Relaxed structures from a DFT study of Se on As's site at the Ga core of the 90° Shockley partial in GaAs (F-43m)

They can include metastable forms and reference structures, such as a clean host or a free molecule. Learned potentials proposed many of the starting structures, and made any amorphous part.

The defect in the dipole's cell (As287Ga288Se, charge +2, net moment 1 μB), relaxed in r2SCAN:
576
Lattice="19.6274 -19.6999 0.0151 21.968 19.6999 -0.0305 0 0 16.0337" pbc="T T T"
As 20.427 -16.823 0.012
Ga 22.712 -15.986 0.014
As 15.68 -13.533 0.012
As 22.618 -13.532 0.009
Ga 18 -12.709 0.013
As 10.981 -10.257 0.023
As 17.969 -10.249 0.008
Ga 20.288 -9.432 0.005
As 20.324 -6.972 0.003
As 27.201 -6.984 -0.002
Ga 29.505 -6.197 0.017
Ga 8.602 -6.131 0.019
Ga 15.707 -6.148 0
Ga 22.641 -6.148 0
As 8.5 -3.657 0.021
As 22.762 -3.688 -0.004
As 29.563 -3.74 0.01
Ga 3.809 -2.866 0.018
Ga 18.199 -2.868 -0.003
As 18.54 -0.424 -0.005
Ga 1.103 0.421 0.024
As 35.446 2.825 0.004
As 21.143 2.875 -0.008
As 14.355 2.999 -0.007
Ga 23.475 3.713 -0.01
Ga 37.757 3.71 -0.01
Ga 16.643 3.754 -0.001
As 30.6 6.103 0.03
As 16.708 6.186 0.003
As 23.583 6.167 -0.005
Ga 19.005 6.994 -0.004
Ga 25.914 6.978 0.001
Ga 32.938 6.951 0
As 12.133 9.417 -0.014
As 19.023 9.439 0.001
As 25.95 9.44 -0.002
Ga 14.431 10.21 0.025
Ga 21.322 10.266 -0.007
Ga 28.276 10.259 0.011
As 21.283 12.72 -0.01
As 28.251 12.728 -0.004
Ga 16.69 13.465 -0.01
Ga 23.585 13.543 -0.012
As 23.476 15.998 -0.021
Ga 18.853 16.799 -0.02
As 3.45 -0.415 0.084
Ga 7.812 0.471 0.064
Ga 30.585 3.617 0.084
As 14.406 12.647 0.067
Ga 31.874 -3.015 0.215
Ga 13.906 0.614 0.237
As 32.432 -0.626 0.725
Ga 11.69 0.621 1.336
As 34.726 -0.617 1.741
Ga 12.179 -6.077 1.949
As 12.258 -3.581 1.881
As 28.787 -0.474 1.945
Ga 24.329 0.43 1.928
As 10.953 2.925 1.899
Ga 8.696 7.023 1.947
As 16.983 -16.816 2.014
Ga 19.285 -15.982 2.019
As 19.168 -13.53 2.014
As 26.04 -13.492 1.992
Ga 14.47 -12.749 2.017
Ga 21.471 -12.709 2.012
As 14.467 -10.266 2.01
As 21.437 -10.255 2.007
As 28.304 -10.25 1.988
Ga 30.614 -9.501 1.999
Ga 9.816 -9.401 2.031
Ga 16.801 -9.437 2.014
Ga 23.737 -9.426 2.007
As 30.606 -7.076 2.006
As 16.843 -6.968 2.017
As 23.767 -6.975 2.003
As 9.829 -6.905 2.02
Ga 19.18 -6.153 2.01
Ga 26.072 -6.17 1.999
As 5.029 -3.67 2.028
As 19.308 -3.692 2.013
As 26.165 -3.714 1.995
Ga 35.108 -3.036 2.007
Ga 21.646 -2.856 1.998
Ga 28.469 -2.93 2.01
Ga 14.703 -2.808 1.976
As 15.207 -0.394 2.044
As 21.973 -0.408 1.978
Ga 17.503 0.421 2.018
Ga 39.278 0.432 1.975
As 4.23 2.877 2.002
As 17.719 2.874 2
As 24.635 2.876 1.984
Ga 34.155 3.571 2.008
Ga 20.025 3.706 1.999
Ga 27.009 3.671 1.996
Ga 6.471 3.774 1.976
Ga 13.202 3.822 1.967
As 27.087 6.14 1.999
As 34.101 6.071 1.996
As 13.266 6.238 2
As 20.129 6.158 2
Ga 29.436 6.94 2.04
Ga 15.573 6.987 2.007
Ga 22.438 6.991 2
As 15.58 9.421 2.023
As 22.474 9.448 1.999
As 29.462 9.429 2.015
Ga 17.872 10.242 2.006
Ga 24.789 10.272 2.001
As 17.834 12.689 2.006
As 24.764 12.734 1.996
Ga 20.119 13.525 1.996
Ga 27.081 13.566 2.004
As 20.009 15.978 1.984
Ga 22.288 16.818 1.983
As 21.97 19.275 1.993
Ga 32.892 -6.3 2.114
Ga 7.345 -2.798 2.075
Ga 4.645 0.433 2.068
As 31.707 2.771 2.137
As 32.856 -3.871 2.239
As 7.047 -0.34 2.211
Ga 31.033 0.397 2.452
As 11.756 -0.381 3.643
Ga 11.172 -2.769 3.928
As 38.079 -0.43 3.915
Ga 27.644 0.407 3.901
Ga 35.694 0.415 3.879
Ga 9.839 3.819 3.928
As 9.843 6.244 3.94
As 20.44 -16.822 4.022
Ga 22.726 -15.987 4.026
As 15.675 -13.543 4.016
As 22.616 -13.539 4.017
Ga 17.997 -12.718 4.016
Ga 24.902 -12.709 4.011
As 10.981 -10.266 4.028
As 17.97 -10.259 4.014
As 24.863 -10.267 4.008
Ga 27.157 -9.471 3.997
Ga 13.305 -9.399 4.006
Ga 20.288 -9.438 4.012
As 20.327 -6.981 4.009
As 27.158 -7.04 4.003
As 13.328 -6.907 3.987
Ga 29.467 -6.331 4.009
Ga 22.64 -6.15 4.006
Ga 15.684 -6.118 4.017
Ga 8.67 -6.018 4.03
As 29.46 -3.917 3.999
As 36.24 -3.768 4.031
As 22.759 -3.695 4.001
As 15.783 -3.648 4.026
As 8.697 -3.505 4.036
Ga 3.791 -2.876 4.023
Ga 18.167 -2.852 4.014
Ga 25.075 -2.873 3.996
As 3.472 -0.418 4.034
As 25.344 -0.42 3.971
Ga 1.141 0.426 4.003
Ga 14.055 0.41 4.026
Ga 20.876 0.426 4.014
As 28.148 2.829 4.023
As 14.284 2.877 3.951
As 21.152 2.875 4
As 35.416 2.857 3.996
As 7.564 3.005 3.995
Ga 16.583 3.695 3.992
Ga 23.487 3.707 3.993
Ga 37.753 3.699 3.979
As 16.682 6.145 4.008
As 23.595 6.167 3.998
Ga 32.939 6.939 4.009
Ga 12.133 7.029 3.997
Ga 18.984 6.967 4.001
Ga 25.926 6.988 4.001
As 19.013 9.417 4.005
As 12.128 9.451 4.006
As 25.969 9.458 4.001
Ga 14.44 10.199 4.035
Ga 21.312 10.254 4.003
Ga 28.3 10.295 4.011
As 21.276 12.709 3.999
As 28.306 12.781 4.001
Ga 16.691 13.483 4.017
Ga 23.577 13.534 3.997
As 23.463 15.99 3.988
Ga 18.854 16.818 3.981
As 18.524 -0.409 4.058
Ga 30.569 3.61 4.132
As 30.595 6.096 4.073
As 14.424 12.625 4.077
Ga 31.669 -3.043 4.242
Ga 8.066 0.624 4.298
As 31.152 -0.639 4.77
Ga 10.316 0.635 5.303
As 28.849 -0.622 5.76
As 34.779 -0.481 5.926
Ga 39.252 0.421 5.928
As 10.936 2.943 5.902
Ga 13.218 3.742 5.944
As 16.96 -16.824 6.017
Ga 19.27 -15.993 6.023
As 19.159 -13.539 6.023
As 26.041 -13.492 6.028
Ga 14.507 -12.706 6.02
Ga 21.464 -12.718 6.022
As 21.429 -10.264 6.018
As 28.308 -10.253 6.001
As 14.484 -10.237 6.008
Ga 30.61 -9.478 6.028
Ga 9.816 -9.404 6.032
Ga 16.815 -9.427 6.016
Ga 23.729 -9.437 6.01
As 30.604 -7.05 6.037
As 16.854 -6.965 6.009
As 23.754 -6.989 6.012
As 9.828 -6.91 6.03
Ga 19.188 -6.153 6.012
Ga 26.059 -6.2 6.01
Ga 12.174 -6.072 6.009
As 26.126 -3.755 6.009
As 5.006 -3.699 6.018
As 19.316 -3.697 6.007
As 12.232 -3.581 6.006
Ga 28.426 -3.026 5.984
Ga 21.653 -2.861 6.007
Ga 35.081 -2.944 6.017
Ga 7.311 -2.821 6.021
As 21.98 -0.414 6.013
Ga 24.303 0.441 5.995
As 4.233 2.885 6.02
As 17.69 2.869 6.003
As 24.618 2.885 6.006
Ga 20.015 3.696 6.001
Ga 26.976 3.699 6
Ga 34.235 3.688 6.038
Ga 6.488 3.774 6.02
As 13.256 6.18 5.986
As 20.121 6.151 6.006
As 27.076 6.16 6.012
As 34.154 6.151 6.012
Ga 8.704 7.013 5.962
Ga 15.557 6.969 6.011
Ga 22.436 6.98 6.002
Ga 29.42 6.969 6.049
As 15.576 9.407 6.036
As 22.47 9.437 6.005
As 29.456 9.447 6.023
Ga 17.871 10.225 6.009
Ga 24.786 10.258 6.005
As 17.842 12.669 6.009
As 24.755 12.718 6
Ga 20.12 13.53 6.001
Ga 27.07 13.544 5.999
As 20.01 15.988 5.989
Ga 22.291 16.827 5.991
As 21.982 19.286 5.966
Ga 32.9 -6.289 6.091
Ga 14.64 -2.808 6.052
As 6.793 -0.402 6.12
Ga 4.495 0.43 6.076
Ga 17.349 0.428 6.054
As 32.869 -3.856 6.171
As 14.945 -0.353 6.159
As 31.908 2.823 6.151
Ga 32.552 0.442 6.459
As 10.296 -0.382 7.644
Ga 10.843 -2.799 7.925
As 25.503 -0.419 7.935
Ga 27.899 0.419 7.895
Ga 35.933 0.39 7.881
Ga 9.865 3.795 7.918
As 20.43 -16.822 8.029
Ga 22.716 -15.986 8.03
As 15.679 -13.532 8.029
As 22.62 -13.532 8.026
Ga 17.999 -12.709 8.029
Ga 24.898 -12.668 8.017
As 10.98 -10.257 8.039
As 17.968 -10.249 8.025
As 24.876 -10.228 8.016
Ga 13.313 -9.426 8.017
Ga 20.287 -9.432 8.022
Ga 27.181 -9.432 8.005
As 13.354 -6.951 7.993
As 20.324 -6.974 8.021
As 27.202 -6.986 8.015
Ga 15.702 -6.15 8.017
Ga 29.506 -6.198 8.034
Ga 8.602 -6.12 8.034
Ga 22.641 -6.149 8.017
As 36.231 -3.794 8.004
As 8.518 -3.653 8.034
As 15.828 -3.69 8.012
As 22.763 -3.689 8.014
As 29.563 -3.741 8.027
Ga 3.811 -2.867 8.033
Ga 18.19 -2.872 8.015
Ga 25.084 -2.861 8.008
As 18.523 -0.426 8.011
As 38.231 -0.436 7.966
Ga 1.106 0.421 8.038
Ga 20.852 0.428 7.998
As 35.446 2.825 8.02
As 7.627 2.902 8.005
As 21.138 2.874 8.008
As 28.184 2.857 7.981
As 14.315 3.021 8.001
Ga 16.635 3.745 8.008
Ga 23.474 3.712 8.007
Ga 37.756 3.71 8.006
As 30.6 6.103 8.047
As 9.841 6.22 7.963
As 16.699 6.181 8.017
As 23.581 6.166 8.012
Ga 12.139 6.993 7.99
Ga 19 6.989 8.011
Ga 25.913 6.978 8.017
Ga 32.937 6.952 8.017
As 12.135 9.419 8.003
As 19.02 9.435 8.017
As 25.949 9.44 8.015
Ga 14.432 10.211 8.041
Ga 21.32 10.263 8.009
Ga 28.275 10.26 8.027
As 21.282 12.719 8.006
As 28.252 12.728 8.012
Ga 16.691 13.466 8.006
Ga 23.584 13.542 8.005
As 23.476 15.998 7.996
Ga 18.853 16.799 7.996
As 3.453 -0.416 8.096
Ga 7.954 0.444 8.09
Ga 30.586 3.617 8.101
As 14.406 12.647 8.084
Ga 31.875 -3.015 8.231
Ga 13.956 0.631 8.211
As 32.433 -0.626 8.741
Ga 11.553 0.639 9.457
As 34.726 -0.617 9.758
As 12.235 -3.592 9.883
Ga 24.326 0.43 9.945
As 10.955 2.97 9.927
As 16.982 -16.816 10.029
Ga 19.284 -15.982 10.033
As 19.168 -13.531 10.03
As 26.04 -13.492 10.007
Ga 14.47 -12.748 10.034
Ga 21.471 -12.709 10.027
As 14.466 -10.265 10.028
As 21.438 -10.255 10.024
As 28.306 -10.251 10.006
Ga 30.615 -9.502 10.017
Ga 9.814 -9.402 10.047
Ga 16.8 -9.438 10.032
Ga 23.738 -9.426 10.022
As 30.607 -7.077 10.023
As 16.841 -6.968 10.034
As 23.768 -6.976 10.02
As 9.825 -6.907 10.034
Ga 19.178 -6.155 10.027
Ga 26.074 -6.171 10.016
Ga 12.174 -6.079 9.966
As 5.028 -3.67 10.044
As 19.306 -3.693 10.029
As 26.166 -3.715 10.012
Ga 35.108 -3.036 10.024
Ga 21.644 -2.857 10.015
Ga 28.471 -2.931 10.027
Ga 14.665 -2.842 9.992
As 28.79 -0.474 9.962
As 21.967 -0.409 9.995
Ga 17.471 0.43 10.019
Ga 39.275 0.432 9.989
As 4.234 2.878 10.018
As 17.705 2.877 10.015
As 24.634 2.875 10
Ga 34.155 3.571 10.025
Ga 20.02 3.705 10.013
Ga 27.009 3.67 10.012
Ga 6.477 3.773 9.98
Ga 13.21 3.838 10.006
As 27.086 6.139 10.016
As 34.1 6.072 10.012
As 13.267 6.25 10.018
As 20.124 6.157 10.016
Ga 8.697 7.021 9.962
Ga 15.577 6.99 10.025
Ga 22.436 6.99 10.016
As 15.582 9.423 10.04
As 22.472 9.447 10.016
As 29.461 9.427 10.031
Ga 17.873 10.243 10.023
Ga 24.787 10.271 10.017
As 17.834 12.689 10.022
As 24.763 12.733 10.012
Ga 20.119 13.524 10.012
Ga 27.08 13.566 10.018
As 20.009 15.977 10.001
Ga 22.287 16.817 9.998
As 21.966 19.274 10.004
Ga 32.892 -6.3 10.131
Ga 7.345 -2.798 10.073
As 15.147 -0.412 10.073
Ga 4.644 0.434 10.077
Ga 29.435 6.939 10.057
As 7.039 -0.341 10.204
As 31.708 2.771 10.154
As 32.856 -3.871 10.256
Ga 31.034 0.396 10.469
As 11.79 -0.399 11.712
Ga 11.157 -2.792 11.932
As 38.079 -0.43 11.932
Ga 27.645 0.407 11.916
Ga 35.694 0.414 11.896
As 20.437 -16.822 12.036
Ga 22.722 -15.986 12.038
As 15.675 -13.544 12.033
As 22.614 -13.538 12.032
Ga 17.997 -12.718 12.032
Ga 24.9 -12.708 12.024
As 10.981 -10.267 12.044
As 17.971 -10.259 12.03
As 24.862 -10.266 12.024
Ga 27.158 -9.472 12.014
Ga 13.304 -9.4 12.026
Ga 20.289 -9.439 12.028
As 20.327 -6.982 12.025
As 27.158 -7.04 12.021
As 13.326 -6.906 12.004
Ga 29.468 -6.331 12.027
Ga 22.64 -6.151 12.022
Ga 15.682 -6.12 12.035
Ga 8.668 -6.023 12.044
As 29.46 -3.917 12.016
As 36.24 -3.768 12.048
As 22.76 -3.696 12.016
As 15.778 -3.648 12.04
As 8.687 -3.507 12.046
Ga 3.787 -2.876 12.036
Ga 18.162 -2.853 12.027
Ga 25.075 -2.874 12.012
As 3.457 -0.419 12.037
As 25.344 -0.421 11.985
Ga 1.13 0.425 12.014
Ga 20.857 0.427 12.022
As 28.147 2.829 12.039
As 14.29 2.886 11.981
As 21.147 2.875 12.014
As 35.416 2.856 12.013
As 7.56 3.019 12.011
Ga 16.591 3.699 12.021
Ga 23.484 3.706 12.007
Ga 37.753 3.699 11.996
Ga 9.84 3.831 11.97
As 16.682 6.147 12.027
As 23.593 6.166 12.014
As 9.844 6.251 11.963
Ga 32.94 6.938 12.026
Ga 12.137 7.03 12.022
Ga 18.985 6.968 12.021
Ga 25.925 6.986 12.017
As 19.013 9.418 12.022
As 12.129 9.452 12.026
As 25.968 9.456 12.017
Ga 21.311 10.253 12.021
Ga 28.299 10.293 12.027
As 21.275 12.708 12.016
As 28.303 12.78 12.017
Ga 16.691 13.483 12.034
Ga 23.576 13.533 12.013
As 23.461 15.988 12.005
Ga 18.854 16.818 11.997
As 18.492 -0.405 12.068
Ga 14.071 0.429 12.087
Ga 30.57 3.609 12.149
As 30.595 6.096 12.089
Ga 14.441 10.199 12.053
As 14.424 12.625 12.094
Ga 31.67 -3.043 12.259
Ga 8.002 0.629 12.289
As 31.153 -0.639 12.788
Ga 10.261 0.683 13.24
As 28.849 -0.622 13.776
As 34.78 -0.481 13.944
Ga 39.252 0.421 13.946
As 10.944 2.935 13.94
As 16.959 -16.825 14.034
Ga 19.268 -15.993 14.038
As 19.158 -13.539 14.04
As 26.036 -13.486 14.043
Ga 14.508 -12.707 14.038
Ga 21.463 -12.718 14.038
As 21.429 -10.263 14.035
As 28.307 -10.251 14.019
As 14.485 -10.238 14.025
Ga 30.609 -9.477 14.047
Ga 9.816 -9.407 14.048
Ga 16.816 -9.427 14.032
Ga 23.729 -9.437 14.027
As 16.855 -6.965 14.025
As 23.754 -6.989 14.028
As 9.827 -6.91 14.046
Ga 19.189 -6.152 14.027
Ga 26.059 -6.199 14.026
Ga 12.174 -6.076 14.029
As 26.126 -3.754 14.025
As 5 -3.701 14.035
As 19.316 -3.695 14.019
As 12.24 -3.571 14.014
Ga 28.426 -3.026 14.001
Ga 21.653 -2.861 14.02
Ga 35.081 -2.944 14.034
Ga 7.304 -2.826 14.028
As 21.973 -0.413 14.02
Ga 24.298 0.441 14.005
As 4.223 2.884 14.034
As 17.698 2.87 14.027
As 24.616 2.885 14.02
Ga 13.239 3.731 13.994
Ga 20.018 3.695 14.019
Ga 26.975 3.699 14.015
Ga 6.472 3.782 14.032
As 34.154 6.15 14.029
As 13.255 6.172 14.009
As 20.123 6.151 14.024
As 27.075 6.16 14.029
Ga 8.701 7.015 13.985
Ga 15.557 6.966 14.034
Ga 22.437 6.98 14.019
As 22.47 9.437 14.022
As 29.455 9.447 14.039
Ga 17.871 10.224 14.027
Ga 24.786 10.257 14.021
As 17.842 12.668 14.026
As 24.753 12.717 14.017
Ga 20.119 13.53 14.018
Ga 27.068 13.541 14.015
As 20.009 15.988 14.006
Ga 22.29 16.826 14.007
As 21.981 19.286 13.984
As 30.604 -7.05 14.054
Ga 32.9 -6.289 14.108
Ga 14.658 -2.791 14.071
As 6.752 -0.408 14.112
Ga 4.46 0.426 14.081
Ga 17.344 0.429 14.085
Ga 34.235 3.687 14.055
Ga 29.419 6.968 14.065
As 15.575 9.405 14.054
As 32.869 -3.856 14.188
As 14.951 -0.342 14.208
As 31.908 2.823 14.168
Ga 32.553 0.441 14.476
Se 10.168 -0.406 15.652
As 25.499 -0.418 15.948
Ga 27.896 0.419 15.91
Ga 35.934 0.39 15.9
Ga 24.895 -12.667 16.037
As 24.875 -10.227 16.034
Ga 13.314 -9.427 16.033
Ga 27.179 -9.429 16.023
As 13.358 -6.949 16.011
As 36.231 -3.794 16.021
As 15.838 -3.689 16.028
Ga 10.843 -2.908 15.953
Ga 25.083 -2.86 16.023
As 38.233 -0.436 15.985
Ga 20.86 0.428 16.013
As 7.617 2.925 16.018
As 28.183 2.858 15.997
Ga 9.868 3.79 15.954
As 9.839 6.216 15.981
Ga 12.138 6.99 16.011
